{"compound": "rock-salt titanium(IV) carbide", "space_group": "#225", "system": "neutral C vacancy defect (Vac_{C}), supercell of 32 atoms, under titanium-rich conditions", "method": "MACE-MPA-0 (machine-learned potential)", "formation energy [eV]": -1.13}
{"compound": "NbSSe", "space_group": "#186", "system": "free-standing 2D crystal, 2 ML", "method": "MS2", "N(E) within ~0.2 eV of EF [states/eV per atom]": 0.881}
{"compound": "Ge3Si7", "space_group": "#5", "system": "In substituting for Ge (In_{Ge}) (site 1 of 2), on 1 of 9 sublattice sites", "method": "PET-MAD-S 1.6 (machine-learned potential)", "energy of substitution [eV]": 0.93}
{"compound": "zinc-blende CdTe", "space_group": "F-43m", "system": "neutral Cd-on-Te antisite, 32-atom cell", "method": "PBE", "remark": "doubtful: the moment doesn't fit the electron count, so bands are partly filled on this k-mesh", "total magnetization of the cell [Bohr magnetons]": 0.593, "largest local magnetic moment (spin contribution) [Bohr magnetons]": 0.042}
{"compound": "CaSO4 (anhydrous calcium sulfate)", "space_group": "#216", "system": "neutral S vacancy defect (Vac_{S}), 24-atom host supercell", "method": "LDA", "total magnetization of the cell [Bohr magnetons]": 6, "largest local magnetic moment (spin contribution) [Bohr magnetons]": 1.454}
{"compound": "ZrHf3O8", "space_group": "Cmmm", "system": "(010) surface, 10.4 Å film", "method": "PBE", "E_vac − E_CBM [eV]": 4.19}
{"compound": "Mg3SSe2(11-20)", "space_group": "#156", "system": "6.2 Å thick film", "method": "rSCAN", "E_vac − E_CBM [eV]": 3.01}
{"compound": "Ni-Al compound NiAl2", "space_group": "#164", "system": "(11-20) face, 5.6 Å thick film", "method": "MEAM (force field)", "surface energy σ [J/m^2]": 1.23}
{"compound": "VOCl (vanadium oxymonochloride)", "space_group": "#59", "system": "free-standing 2D crystal, 2 ML", "method": "rev-vdW-DF2", "vacuum work function [eV]": 5.36}
{"compound": "Al2AsSb", "space_group": "#160", "method": "PET-OMAD-S (machine-learned potential)", "GH [GPa]": 31.26, "Young's modulus E in the Hill approximation [GPa]": 79.21, "C11 [GPa]": 102.3, "C12 [GPa]": 33.62, "C13 [GPa]": 31.58, "C33 [GPa]": 112.2}
{"compound": "hafnium palladium silicide HfPdSi", "space_group": "#62", "system": "(010) face, 7.7 Å thick film", "method": "PBEsol", "mean NN distance [angstrom]": 2.520, "distance between the top and bottom atomic planes of the slab [angstrom]": 6.040, "smallest interatomic separation [angstrom]": 2.391}
{"compound": "B2 cobalt monoaluminide", "space_group": "#221", "system": "neutral Co vacancy defect (Vac_{Co}), 32-atom host supercell", "method": "PBE", "N(E) within ~0.4 eV of EF [states/eV per atom]": 0.444}
{"compound": "Cr2F3Cl3", "system": "free-standing 2D crystal", "method": "PBE+U", "calculated largest Eg near the Fermi energy [eV]": 2.171, "calculated HOMO-LUMO energy gap ΔEHL [eV]": 2.171}
{"compound": "titanium tin selenide TiSnSe4", "space_group": "#10", "system": "free-standing 2D crystal, layer count 1", "method": "LDA (VWN)", "N(E) within ~0.2 eV of EF [states/eV per atom]": 0.222}
{"compound": "Pt-Li-Pd compound Pt6Li3Pd", "space_group": "#6", "method": "PET-OMat-S (machine-learned potential)", "ΔEf [eV/atom]": -0.40}
{"compound": "Mo (molybdenum)", "space_group": "#229", "measured": "a = 3.14 Å (bcc, 293 K), density = 10.2 g/cm³ (bc cubic, 293 K)", "method": "PBEsol", "a [angstrom]": 3.127, "density ρ [g cm⁻³]": 10.43, "mean NN distance [angstrom]": 2.708, "smallest interatomic separation [angstrom]": 2.708}
{"compound": "GeSe2 (germanium(IV) selenide)", "space_group": "#122", "measured": "GeSe2 (amorphous): optical gap = 2.2 eV (optical absorption)", "method": "HSE06", "calculated band-gap energy [eV]": 2.49}
{"compound": "indium aluminum antimonide InAlSb2", "space_group": "#160", "system": "Sn substituting for Al (Sn_{Al}), 25% Sn doping, in-plane biaxial strain of +0.75%, (0001) orientation (pseudocubic {111})", "method": "PBEsol", "a [angstrom]": 4.518, "unit-cell edge length c [angstrom]": 22.15, "⟨dNN⟩ (dopant site, 4-fold coordination) [angstrom]": 2.874, "volume change per atom [%]": 1.284}
{"compound": "Fe4Sb3AsS4", "space_group": "#1", "method": "HSE06", "remark": "doubtful: it includes the strain energy of another functional's geometry", "mixing enthalpy with respect to P21/c FeSbS and P21/c FeAsS [meV per atom]": 18.86}
{"compound": "titanium platinum silicide TiPtSi2", "system": "thin (010)-oriented layer, roughly 13 angstroms thick, using the ordered phase's crystallographic axes, outermost platinum atoms replaced by nickel", "method": "PBE", "N(E) within ~0.2 eV of EF [states/eV per atom]": 0.576}
{"compound": "hexagonal trisodium antimonide(0001)", "space_group": "#194", "system": "4.7 Å thick film", "measured": "Na3Sb (hexagonal, P63/mmc): electron affinity = 2.5 eV (n-type)", "method": "PBE", "E_vac − E_CBM [eV]": 2.15}
{"compound": "tungsten rhenium selenide WReSe4", "space_group": "#8", "system": "free-standing 2D crystal, 3 ML", "method": "optB88-vdW", "vacuum work function [eV]": 4.38}
{"compound": "cobalt palladium silicide CoPd3Si8", "space_group": "#47", "method": "PBEsol", "calculated band-gap energy [eV]": 0.00}
{"compound": "monoclinic ZrO2", "space_group": "P21/c", "system": "(010) surface, 10.5 Å film", "method": "PBEsol", "ionisation energy [eV]": 3.66}